Simulation summary

## silver tetrathioarsenate in #31
HSE06 results
theoretical minimum vertical band gap: 1.717 eV

## ordered In0.875Al0.125N in #38
HSE12 results
theoretical energy band gap: 1.28 eV

## V2Fe in #164
PET-OMat-S (machine-learned potential) results
formation energy: -0.16 eV/atom

## FeGe2SeTe2 in #71
PBEsol results
remark: not the ground state
magnetic moment per atom: 0.59 μB/atom